First-principles data

- Ta₂PtS₄Se₂ [C2/m, No. 12]: rVV10 D(E) averaged from about 0.2 eV below to about 0.2 eV above E_F 0.172 states/eV per atom, G_H 22.16 GPa, VRH Young's modulus 57.22 GPa, Poisson's ratio (Hill) 0.291
- L12 Pd₃Fe: MVS (remark: doubtful) average Fermi velocity 3.780 10⁵ m/s